Calculated properties

formula & space group & system & theory & remark & result \\
\hline
SiH$_2$I$_2$* → SiH$_2$I* + I* on TaSi$_2$(10$\bar{1}$2), Si-terminated, 7.9 CH$_3$ nm⁻² precoverage & - & supercell area of 1.53 nm² & rev-vdW-DF2 & this method missed its lab check on clean surfaces' barriers; the surface itself rearranges; an adsorbed state may be short-lived; it may split as it lands; the layer has a lower arrangement that the search missed; a lower path, on which other bonds change too, may exist; the barrier may be too low, as DFT didn't follow the whole path & E$_a$ from the adsorbed reactant 2.01 eV \\
GaN & - & Be in an interstitial position neighboring a B dopant on a Ga site, charge 0, C1 but nearly Cs symmetry, local vibrational mode: the 12th highest of 13, in a phonon gap & r²SCAN & its lab check passed, but had no case like this & Δω$_{harm}$ (¹¹B→¹⁰B at defect B) 0.9 1/cm; change in harmonic vibrational frequency upon ¹⁵N labeling of one ¹⁴N located 1.43 Å from the B of the defect -4.7 1/cm \\
am-Ga$_2$O$_3$ & - & Ga atom (with a share of the trapped electrons; neighbours O at 1.85, 1.90 and 1.93 Å; nearest metal Ga at 2.47 Å; 3.62 Å from the defect) at interstitial H (charge -1; as a hydroxyl; nearest metals Ga at 2.4 Å, Ga at 2.4 Å, Ga at 2.6 Å, Ga at 2.6 Å and Ga at 2.6 Å) & r²SCAN & such values missed their lab check; a learned potential made the glass; metals trap two of the electrons; includes a lasting rearrangement of the glass & ⁷¹Ga NMR quadrupolar coupling parameter C_Q -21.3 MHz; electric field gradient asymmetry parameter 0.77 \\
rutile TiO$_2$ with 1 Ga_Ti and 1 Li_i per 16-f.u. cell & - & energetically preferred among the configurations studied, no residual stress, space group No. 8 (Cm), a ≤ b (ideal rutile host axes), monodomain at 0 K with strain held fixed & LDA & the same calculation in r2SCAN+rVV10 missed its lab check; the rutile cell can't hold a distortion that may lower it; undoped rutile TiO2 comes out much too soft & dielectric constant along c between fields of ±1 MV/cm 135; polarization change ΔP along c under an applied field of 1 MV/cm 11.88 μC/cm²; stored energy density at 1 MV/cm along the c axis 5.91 J/cm³ \\
substitutional carbon (C_O) with additional hydrogen near the a-Al$_2$O$_3$/a-InGaZnO$_4$ heterointerface & - & a-InGaZnO$_4$ side of interface 2, d = 6.3 Å & HSE06 & one site in one model; includes a wider rearrangement of the stack; an unsure charge correction; the passivant doesn't stay bonded at the defect; not checked against measurements & energy required to remove the H atom to a free neutral atom at fixed defect charge +4 0.12 eV \\
amorphous 2:3:1 indium-gallium-zinc oxide & - & In atom (bonded to 5 O at 2.09 to 2.21 Å), sample 7, generated by quenching, no defect introduced & LAK on r2SCAN geometries & such values missed their lab check, which had only other elements; a learned potential made the glass & C_Q(¹¹⁵In) 262 MHz \\
sapphire (Al$_2$O$_3$) & - & H in an interstitial position neighboring a Si dopant on an Al site, total magnetization (μB): 1 for q = -1, 0 for q = -2, metastable minimum for q = -2 & HSE06 + one-dimensional multiphonon theory & such values missed their lab check badly, and real capture can be far faster & σ$_n$ (direct multiphonon, 300 K, q = -1) 4.8e-17 cm²; σ$_n$ (direct multiphonon, 150 K, q = -1) 1e-17 cm²; σ$_n$ (direct multiphonon, 450 K, q = -1) 1.1e-16 cm²; nonradiative electron capture coefficient at 300 K, direct multiphonon emission, for a center initially in charge state -1 9.1e-10 cm³/s; E$_a$ of the electron capture cross section around 300 K, defect initially in charge state -1 0.06 eV \\
hydroxylated monoclinic HfO2(001), with 7.6 bridging OH per nm² & - & surface O atom (bonded to 2 Hf, and to Ti of the adsorbate; 0.8 Å below the adsorbate-free surface's top heavy atom; one of 2 alike) beside the adsorbed product of the step O-H* + Ti(OiPr)4 → O-Ti(OiPr)3* + iPrOH, coverage 0.95 per nm² & r2SCAN ΔSCF on r2SCAN+rVV10 geometries & its lab check passed, but had no case like this; the product may have lower forms & BE(O 1s) relative to E$_{vac}$ of the surface prior to adsorption (single-line experimental calibration) 534.81 eV; ΔBE(O 1s) vs. the substrate peak -0.49 eV; O 1s initial-state shift vs. the substrate line -0.43 eV; O 1s final-state shift vs. the substrate line -0.06 eV \\
near-interfacial V_O defect with one N atom added, a-ZrO$_2$ on a-SiO$_2$ & - & a-ZrO$_2$ side of interface 1, d = 1.2 Å & r²SCAN & one site in one model; the defect moves or rebonds away from this site; a lower structure may be missing; includes a wider rearrangement of the stack; an unsure charge correction; not checked against measurements & binding energy of N relative to a free N atom (positive if bound), Fermi level at the VBM of amorphous ZrO$_2$ 6.68 eV \\
SiH$_3$N(CH$_3$)$_2$ adsorbed on a CoSi$_2$(111) slab, Si-terminated and precovered with 3.4 EtCp per nm² & - & supercell area of 1.49 nm² & rev-vdW-DF2 & this method missed its lab check on clean surfaces; the layer has a lower arrangement that the search missed & adsorption energy E$_{ads}$ (negative = bound) -0.40 eV \\
antipolar orthorhombic (Pbca) Hf0.5Zr0.5O2 with Ti on 12.5% of the cation sites & - & clamped to the polar phase's (001) plane at +2% biaxial strain, in its own lowest orientation, one quasi-random Hf14Zr14Ti4O64 cell & PBEsol & not checked against measurements & computed band gap (counting any defect levels) 2.88 eV \\
wurtzite AlN & P63mc & Sb on N's site, charge +3, spin 3/2, about C3v symmetry, nucleus: Sb with 4 Al at 2.54 to 2.55 Å, part of the defect and with the most spin & HSE06 & the ground state is unsure; the isotropic part lacks core polarization & isotropic HFCC a$_{iso}$ of antimony-121 35.3 MHz; axial hyperfine parameter b of ¹²¹Sb (A∥ = A$_{iso}$ + 2b) -8.71 MHz \\
the aqueous cleavage of the Si-N bond of Si(OH)3-NH2 (a cluster model of silicon nitride) by H3PO4 & - & 6 further explicit waters, etchant at 1 mol/L, associative path & PBE0-D3(BJ)/SMD//B3LYP-D4 & this method missed its lab check; the change with temperature is unreliable; ωB97M-V's Si-N barriers are far below those from measured etch rates & log10 of the reaction rate per bond in 1/s from the Eyring equation at 80 °C with 1 M etchant 8.7; log10 of the reaction rate per bond in 1/s from the Eyring equation at 160 °C with 1 M etchant 9.2 \\
PF$_3$ adsorbed on Si-terminated MnP-structured RhSi(011) (b < a < c) precovered with 15.2 Si nm⁻² & - & supercell area of 1.58 nm² & rev-vdW-DF2 & this method missed its lab check on clean surfaces; it binds differently on the clean surface & change in E$_{ads}$ with respect to the pristine surface (positive = less strongly bound) 0.85 eV \\
(001)-oriented ferroelectric PbZr$_{0.5}$Ti$_{0.5}$O$_3$ film (P4mm) sandwiched between short-circuited cobalt-terminated CoAl(001) electrodes & - & 16 cation planes thick, ending in (Zr,Ti)O2 below and PbO above, ordered alloy, CsCl-type CoAl strained to fit the film, abrupt single-domain model, polarized away from the top interface, planes counted from the interface that the polarization points away from & r2SCAN+rVV10 & not checked against measurements & PDOS of cation plane 1 at the Fermi level 0.049 per eV per cation; PDOS of cation plane 2 at the Fermi level 0.0087 per eV per cation; PDOS of cation plane 3 at the Fermi level 0.0026 per eV per cation; PDOS of cation plane 4 at the Fermi level 0.00042 per eV per cation; PDOS of cation plane 5 at the Fermi level 0.00015 per eV per cation; PDOS of cation plane 6 at the Fermi level 1.5e-05 per eV per cation \\
the reaction SiHCl3* → SiHCl2* + Cl* on Si-terminated NbSi2(10-12) precovered with 3.9 N(CH3)2 per nm² & - & 1.53 nm² cell & harmonic transition-state theory on r2SCAN+rVV10//rev-vdW-DF2 & the same calculation in rev-vdW-DF2 missed its lab check on clean surfaces' barriers; the surface itself rearranges; the layer rearranges into a higher form than its reference, and a lower one may exist; the barrier may be too low, as DFT didn't follow the whole path & log10 k$_b$ (s⁻¹ per site, unit coverages) at 300 °C -0.8 \\